Computed values

With G0W0@ωB97X-D3(BJ)//ωB97X-D3(BJ), we obtain for gaseous GaCl2(OiPr) (name: dichloro(isopropoxo)gallium) (remark: not checked against measurements) a binding energy of occupied level 2 (counted from the highest, with levels of like energy grouped) of 11.2 eV, a binding energy of occupied level 3 (counted from the highest, with levels of like energy grouped) of 12.0 eV, a binding energy of occupied level 4 (counted from the highest, with levels of like energy grouped) of 12.3 eV, a binding energy of occupied level 5 (counted from the highest, with levels of like energy grouped) of 12.6 eV, a binding energy of occupied level 6 (counted from the highest, with levels of like energy grouped) of 13.1 eV and a binding energy of occupied level 7 (counted from the highest, with levels of like energy grouped) of 13.1 eV.

With HSE06 on r2SCAN geometries, we obtain for the N vacancy at the perfect basal screw dislocation in GaN in P6₃mc (Burgers vector 1/3⟨11-20⟩, line along ⟨11-20⟩, core structure: shuffle set, in the middle of a six-membered ring, one defect per 12.7 Å of line) (remark: not checked against measurements) a most stable charge state (at the core, Fermi level at mid-gap) of 1 e, a most stable charge state (in the bulk, Fermi level at mid-gap) of 1 e, a transition level above the bulk valence band (+3/+1, at the core) of 0.63 eV, a transition level above the bulk valence band (+1/-1, at the core) of 2.52 eV, a transition level above the bulk valence band (+3/+1, in the bulk) of 0.44 eV and a transition level above the bulk valence band (+1/0, in the bulk) of 3.11 eV.

Calculations on interstitial H in amorphous In-Sn-Zn oxide (In:Sn:Zn = 1:1:1) (mean over O sites bonded to 3 Sn) with r²SCAN (remark: a learned potential made the glass; not checked against measurements) yield an energy relative to the average O site (charge +1) of 0.25 eV.

Calculations on amorphous Ni₆₀Nb₄₀ with one added Pt atom (initial guess: largest voids, structure relaxed, mean across sites) with PBEsol on r2SCAN geometries (remark: the same calculation in r2SCAN missed its lab check; a learned potential made the glass; single hops understate the barrier to diffusion) yield a barrier of the easiest single hop of 1.52 eV.

Calculations on S on Si's site near the interface of pseudomorphic Si0.75Ge0.25 on Si(001) (2.1 Å from interface 1 on the Si₀.₇₅Ge₀.₂₅ side, site with 4 Si neighbors) with HSE06 (remark: one site in one model; this method missed its lab check) yield a transition level above valence band of Si (+1/0) of 0.95 eV and a transition level below conduction band of Si (+1/0) of 0.18 eV.

With r2SCAN on r2SCAN+rVV10 geometries, we obtain for a C atom (in CH3; bonded to 3 H, and to 3 Mo of the surface) of reacted ZnMe2 (split into CH3Zn (on Mo) and CH3 (on Mo)) on bare (110)-oriented molybdenum surface (coverage 0.89 × 10¹⁴ cm⁻²) (remark: other products may be lower) a Bader charge of C (ground state) of -0.54 e, a Bader charge of C (with the core hole, counting its charge) of -1.29 e and an adsorbate's gain of Bader electrons with the core hole (which overstates the charge transfer) of 0.61.

With PBEsol, we obtain for the band of the Hf-O stretch of OH bonded to Hf (one mode per cell) at the reacting site after the step Hf-O-H* + ZnEt2 → Hf-O-ZnEt* + C2H6 (earlier: HfCl4 binds at O-H and loses Cl as HCl, then H2O replaces the grafted group's Cl with OH, releasing HCl (three times)) on (101)-oriented alpha-cristobalite SiO₂ with 4.9 Q3 Si-OH surface sites per nm² (in-plane cell area of 1.6 nm²) (remark: another conformer than in r2SCAN+rVV10; the product may have lower forms) a mean length of the stretching bonds of 1.997 Å.

Calculations on a Ga atom (bonded to 5 O at 1.86 to 2.11 Å) in non-crystalline Ga-Zn oxide of metal composition Ga:Zn = 1:1 (pristine structure from quench run 7) with LAK on r2SCAN geometries (remark: such values missed their lab check; a learned potential made the glass) yield a quadrupole coupling C_Q of ⁷¹Ga of 16.8 MHz.

Calculations on the reaction SiH2I2* → SiH2I* + I* on Si-terminated tetragonal MoSi2(112) precovered with 6.5 Br per nm² (1.24 nm² cell) with RPBE//rev-vdW-DF2 (remark: the layer has a lower arrangement that the search missed; the barrier may be too high, as the path starts above the reactants' lowest state; the surface itself rearranges; the layer rearranges into a higher form than its reference, and a lower one may exist) yield an energy of the transition state relative to the gas-phase reactant of 3.54 eV.

Calculations on the gas-phase conversion of SiHCl₂NH₂ to SiCl₂(NH₂)₂ via protonolysis by NH₃ with release of H₂ with ωB97X-D3(BJ) yield an activation entropy at 298 K and 1 bar (from separated reactants, singlet path) of -166.6 J/(mol K) and a zero-point contribution to the activation enthalpy (from separated reactants, singlet path) of -0.8 kJ/mol.

With r2SCAN on HSE06 geometries, we obtain for N_O in ZrSiO₄ in I4₁/amd (charge +2, spin 1/2, about C1 symmetry, nucleus: Si with 4 O at 1.60 to 1.78 Å, 2.58 Å from the atom with the most spin) (remark: a lower, rearranged state exists) a net spin on the atom (in its Voronoi cell) of 0.011 electrons.

With r2SCAN+rVV10, we obtain for scandium and vanadium co-doped o-Hf₀.₅Zr₀.₅O₂ (Pbcn), dopant contents 9.38% Sc and 9.38% V of cation sites (fully relaxed Hf₁₃Zr₁₃Sc₃V₃O₆₄ supercell, one special quasi-random structure) an effective coordination number of V of 4.8, a mean bond length of V of 1.837 Å, an effective coordination number of O of 2.7 and a mean bond length of O of 2.038 Å.

With r²SCAN, we obtain for an In atom (bonded to 6 O; to 5 O without the defect; 3.68 Å from the defect) at an O vacancy holding one H (charge -1; as H on metal; the missing O was bonded to 3 In and 1 Ga; nearest metals Ga at 1.7 Å, In at 1.9 Å, In at 2.4 Å, In at 2.5 Å and In at 3.6 Å) in non-crystalline In-Ga oxide of metal composition In:Ga = 3:1 (remark: not checked against measurements; a learned potential made the glass; it may ionize in a larger cell; metals trap two of the electrons, and in HSE06 such forms are almost never as stable as charge +1; without the cell's charged background, about 0.2 eV higher per unit of positive charge; with the core hole its sign may differ) an initial-state In 1s binding-energy shift (relative to its element's mean in the defect-free film) of -0.39 eV and an initial-state In 1s binding-energy shift (relative to the same atom without the defect) of -0.41 eV.

With r²SCAN, we obtain for Moᵢ in zinc-blende BP (uncharged) (remark: rough, as an atom is too loosely held to be harmonic) a stretching force constant between Mo and B (the nearest B) of 10.0 eV/Å², a stretching force constant between Mo and B (the 2nd to 4th nearest B) of 9.3 eV/Å², a stretching force constant between Mo and P (the 3 nearest P) of 9.1 eV/Å² and a stretching force constant between Mo and P (the 4th to 6th nearest P) of 9.1 eV/Å².

Calculations on an O atom (bonded to 1 In and 3 Zn; 3.49 Å from the defect) (the lower in shift of 2 such) at an O vacancy with one H 3.7 Å away (charge -1; as H on metal; the missing O was bonded to 2 In and 2 Zn; the metals nearest to the vacant site are Zn at 1.8 Å, In at 2.0 Å, Zn at 2.3 Å, In at 2.7 Å and In at 3.4 Å) in amorphous In-Ga-Zn oxide (In:Ga:Zn = 5:1:6) with r²SCAN (remark: not checked against measurements; a learned potential made the glass; it may ionize in a larger cell; metals trap two of the electrons, and in HSE06 such forms are almost never as stable as charge +1; without the cell's charged background, about 0.2 eV higher per unit of positive charge; with the core hole its sign may differ) yield an initial-state O 1s binding-energy shift (relative to its element's mean in the defect-free film) of -0.08 eV and an initial-state O 1s binding-energy shift (relative to the same atom without the defect) of -0.24 eV.

With RPBE, we obtain for Al_1 on Rh(111) (remark: the same calculation in r2SCAN+rVV10 missed its lab check on barriers) a hopping diffusion barrier in the easiest direction of 0.188 eV.

With r2SCAN on HSE06 geometries, we obtain for the Va_O–W_Hf pair in monoclinic HfO₂ (charge +1, spin 1/2, on the O site with 4 Hf at a mean 2.20 Å, about C1 symmetry, nucleus: Hf with 7 O at 2.03 to 2.25 Å, 3.34 Å from the atom with the most spin) (remark: hardly checked against measurements for such a metal; the isotropic part lacks core polarization) an isotropic ¹⁷⁷Hf hyperfine coupling a of 11.1 MHz and an axial ¹⁷⁷Hf hyperfine coupling b (A∥ = a + 2b) of 0.46 MHz.

With harmonic transition-state theory on rev-vdW-DF2, we obtain for the reaction CH3CH2I* → CH2CH2I* + H* on Ru(0001) precovered with 4.9 I per nm² (1.02 nm² cell) (remark: this method missed its lab check on clean surfaces' barriers) a log10 of the forward rate constant in s⁻¹ (200 °C) of 2.7, a log10 of the forward rate constant in s⁻¹ (300 °C) of 4.4, a log10 of the forward rate constant in s⁻¹ (400 °C) of 5.6 and a log10 of the reaction probability per collision from the gas (300 °C, if the layer doesn't block it) of -6.4.

Calculations on the Nb_Mo+F_S complex, two substituents on neighbouring sites, in isolated free-standing monolayer 2H-MoS₂ with HSE06 (remark: such sites, shapes and spins missed their lab check) yield a net spin moment (charge +1) of 1 μB, a distance from the Nb atom to its nearest neighbour, F (charge +1) of 2.17 Å, a Bader charge of the Nb atom (charge +1) of 1.79 e, a distance from the F atom to its nearest neighbour, Nb (charge +1) of 2.17 Å, a Bader charge of the F atom (charge +1) of -0.73 e and a net spin moment (charge 0) of 0.0 μB.

Calculations on Oᵢ in ordered Hf₀.₅Zr₀.₅O₂ in Pc (total spin moment of 0 μB in the +2 charge state and 1 μB in the +1 charge state, with a metastable structure in the +2 charge state) with HISS (remark: a lower electronic state was found; one charge is never the lowest (negative U); such values missed their lab check) yield a vertical emission energy if radiative (electron capture at charge +2) of 0.75 eV.

With r²SCAN, we obtain for Ta₂N in P-3m1 (remark: not checked against measurements) a bulk ballistic conductance per area at 300 K (along [1-210]) of 0.703 ×10¹⁵ S/m².

Calculations on AlN (wurtzite, overall cation-site occupancy: Mg 12.5%, Zr 12.5%, dopants only in every other basal plane) (stress-free Al₃₆Mg₆Zr₆N₄₈ supercell, coherent polarization reversal via the layered hexagonal structure) with r2SCAN+rVV10 yield a volume per cation site (at the transition state) of 21.31 Å³, a c/a ratio (at the transition state) of 1.280 and a theoretical band gap (at the transition state) of 1.70 eV.

Calculations on a Zn atom (with a share of the trapped electrons; neighbours O at 1.96, 1.98 and 2.23 Å; nearest metal Zn at 2.42 Å; 2.22 Å from the defect) at interstitial H (charge -1; as a hydroxyl; nearest metals Zn at 2.2 Å, Zn at 2.3 Å, Zn at 2.3 Å, Zn at 2.4 Å and Zn at 2.5 Å) in amorphous Ga-Zn oxide (Ga:Zn = 1:5) with HSE06 ΔSCF on r2SCAN geometries (remark: not checked against measurements; a learned potential made the glass; it may ionize in a larger cell; metals trap two of the electrons, and in HSE06 such forms are almost never as stable as charge +1; without the cell's charged background, about 0.2 eV higher per unit of positive charge) yield a core-level Zn 2p binding-energy shift (relative to its element's mean in the defect-free film) of -0.20 eV.

With LAK on r2SCAN geometries, we obtain for an O atom (neighbours Ga at 1.87 Å (which has 4 O), Ga at 1.87 Å (4 O), Ga at 2.27 Å (5 O); 2.55 Å from the defect) at an O vacancy holding one H (charge 0; as H on metal; the missing O was bonded to 3 Ga; nearest metals Ga at 2.1 Å, Ga at 2.3 Å, Ga at 2.5 Å, Ga at 3.2 Å and In at 3.4 Å) in non-crystalline In-Ga oxide of metal composition In:Ga = 1:5 (remark: not checked against measurements; a learned potential made the glass; this form is never the stable one in HSE06) an isotropic ¹⁷O hyperfine coupling of -80.0 MHz, a principal ¹⁷O hyperfine value (smallest in size) of -67.0 MHz, a principal ¹⁷O hyperfine value (middle in size) of -68.0 MHz and a principal ¹⁷O hyperfine value (largest in size) of -105 MHz.